First-principles data

crystal & theory & result \\
\hline
ruthenium (11-22) grain boundary containing interstitial carbon (site 1) and interstitial oxygen (site 3) & PET-MAD (a learned potential) & segregation energy per defect -0.61 eV; boundary energy -0.289 J/m²; excess volume 0.613 Å \\
Σ3(111) grain boundary in Cu, second form, with its roomy atom taken out and S for its tight atom, in a 4-fold cell & PET-MAD (a learned potential) & segregation energy per defect -0.109 eV; boundary energy 0.799 J/m²; excess volume 1.03 Å \\
a (10-15) grain boundary in Ru with C in hole 2 & PET-MAD (a learned potential) & segregation energy per defect -1.27 eV; excess volume 0.278 Å \\
Σ19(116) grain boundary in Cu with C at interstitial site 2 and substitutional C at the loose site & PET-MAD (a learned potential) & segregation energy per defect -1.16 eV; boundary energy -0.156 J/m²; excess volume 0.591 Å \\
Σ11(113) grain boundary in Cu with a vacancy at the tight site in a 2-fold supercell & LDA (VASP, on a learned potential's structure, mesh ang: 48) & segregation energy per defect -0.0054 eV; boundary energy 1.40 J/m² \\
S-decorated Mo Σ5(310) grain boundary (one S atom in each of interstitial voids 1 and 3) & DFT (r2SCAN) & segregation energy per defect -2.45 eV; boundary energy -3.15 J/m²; excess volume 1.89 Å \\
(10-15) Ru GB with S solute in interstitial void 1 & DFT (r2SCAN) & segregation energy per defect -2.13 eV; boundary energy 0.869 J/m²; excess volume 0.542 Å; specific resistance 0.6289 fΩ m² \\
Σ3(111) grain boundary in Mo, second form, with its roomy atom taken out, in a 3-fold cell & PET-MAD (a learned potential) & segregation energy per defect 0.0327 eV; boundary energy 2.58 J/m²; excess volume 0.322 Å \\
Ru (11-23) grain boundary (structure 2) with vacancies at both the loose and tight sites & DFT (r2SCAN) & segregation energy per defect -1.58 eV; boundary energy 3.50 J/m²; excess volume 0.681 Å; specific resistance 0.8043 fΩ m² \\